Formula, System, Functional, Remark, Result
aqueous-phase [VO(H2PO4)(H3PO4)(OH)(H2O)2]+, "distorted octahedral, singlet, ligand bound by 2 phosphoryl O, protonated at phosphoryl O ×5; ligand, in any protonation state: phosphate", B3LYP-D4/C-PCM with no outer waters, -, O-H bond length of the most positive H 0.975 Å; zero-point energy 409.2 kJ/mol; coordination number of V 6
hydrogenated amorphous silicon carbide (SiC:H) with 42% H (modelled as Si40C44H60), "reaction Si-CH3 + CH3OH → Si-OCH3 + CH4 of one molecule with one Si-CH3 bond, at one 1.89 Å bond picked for a low product, with the attacked Si bonded to 4 C, and the leaving C to 3 H and 1 Si at angles of 104°, 109° and 122° to the bond", r²SCAN on r²SCAN+rVV10 geometries, the same calculation in r2SCAN+rVV10 missed its lab check on reaction energies; the glass is a bond-switching model, "reaction energy (from the free gas and the empty glass, with the by-product removed to the gas, negative if favourable) -1.39 eV"